Simulation summary

## amorphous InGaZnO$_{4}$, Ga atom (bonded to 6 O; to 5 O without the defect; 2.66 Å from the defect) at interstitial H (charge -1; as a hydroxyl; nearest metals Ga at 2.2 Å, Ga at 2.5 Å, Ga at 2.7 Å, Zn at 2.8 Å and In at 3.0 Å)
DFT (r2SCAN) results
remark: not checked against measurements; a learned potential made the glass; metals trap two of the electrons, and in HSE06 such forms are almost never as stable as charge +1; includes a lasting rearrangement of the glass; without the cell's charged background, about 0.2 eV higher per unit of positive charge; with the core hole its sign may differ
initial-state ΔBE(Ga 1s) vs. the Ga mean in the defect-free film: -0.64 eV
initial-state Ga 1s core-level binding energy shift relative to the same atom in the defect-free structure: -0.55 eV